| formula | space group | case | functional | remark | ΔBE(Zn 2p) vs. defect-free bulk [eV] |
|---|---|---|---|---|---|
| IGZO | P2/m | Al–Zn complex (Al_Ga–Zn_Ga), Ga and Zn ordered in rows, charge -1, atom: Zn with 5 O at 1.98 to 2.37 Å, part of the defect | PBEsol ΔSCF on r2SCAN geometries | such values missed their lab check, which had only other elements | -0.50 |